With r2SCAN+rVV10, we obtain for K₂Ni₃Se₄Zn (C2) a largest local moment of 1.04 μB, a magnetisation μ0M of 0.00 T and a FM stabilisation energy against the most favourable competing order of -32 meV per magnetic atom.

Calculations on CoNi₄O₅ (I4/m) with r2SCAN+U yield a largest local moment of 2.57 μB, a magnetisation μ0M of 0.00 T and a FM stabilisation energy against the most favourable competing order of -100 meV per magnetic atom.